Simulation summary

LaTaON<sub>2</sub> [Fmmm], (010) surface, O termination above Ta<sub>2</sub>N<sub>2</sub>, from the bulk band edges / HSE06 / ionisation energy: 5.65 eV
BaPt(PO<sub>4</sub>)<sub>2</sub> [C2/m], (001) surface, a half layer of Ba termination above O, from the bulk band edges / HSE06 / ionisation energy: 4.18 eV
InV<sub>2</sub>O<sub>6</sub> [P-1], (110) surface, 2 O termination above 2 O and V<sub>2</sub>O, from the bulk band edges / r²SCAN+U / ionisation energy: 5.93 eV
BaCaSiS<sub>4</sub> [P2<sub>1</sub>/m], (001) surface, Ba termination above S, from the bulk band edges / r²SCAN+rVV10 / ionisation energy: 3.67 eV
BaB4O7 [Pnma], (100) surface, ending in 2 O over 2 B, from the bulk band edges / r2SCAN / ionisation energy: 6.53 eV
TiSi<sub>2</sub>O<sub>6</sub> [C2/c], (100) surface, O termination above Ti, from the bulk band edges / r2SCAN / ionisation energy: 8.39 eV
cubic Zn<sub>2</sub>Ti<sub>3</sub>O<sub>8</sub>, (210) surface, O (out of TiO) termination above O, Zn, TiO<sub>3</sub>, Ti (out of TiO) and 3 O, from the bulk band edges / r2SCAN / ionisation energy: 7.89 eV
triclinic RbNbO<sub>3</sub>, (001) surface, a half layer of Rb termination above Rb and O, from the bulk band edges / HSE06 / ionisation energy: 5.20 eV
V2P4S13 [P-1], (10-1) surface, ending in 7 S over 2 S, from the bulk band edges / r²SCAN+rVV10 / ionisation energy: 5.76 eV
RbSbF<sub>6</sub> [R-3], (10-11) surface, a half layer of Rb termination above F, from the bulk band edges / r2SCAN / ionisation energy: 8.45 eV
α-GdB<sub>3</sub>O<sub>6</sub>, (010) surface, 2 B termination above 2 O, from the bulk band edges / r2SCAN / ionisation energy: 7.56 eV
Cu3PO4 [P-3m1], (10-12) surface, ending in 2 Cu (out of Cu2O2) over O, 2 O (out of Cu2O2) and Cu, from the bulk band edges / HSE06 / ionisation energy: 5.64 eV